First-principles data

With r²SCAN+rVV10, we obtain for a surface Ru atom (bonded to 9 Ru, and to C of the adsorbate; level with the adsorbate-free surface's top heavy atom; one of 3 alike) beside reacted ZnMe2 (split into CH3Zn (on Ru) and CH3 (on Ru)) on adsorbate-free Ru(0001) (adsorption density 0.99 nm⁻²) (remark: other products may be lower) a shortest Ru–Ru bond of 2.59 Å, a longest Ru-Ru bond distance of 2.73 Å and a r(Ru_surf–C_ads) of 2.28 Å.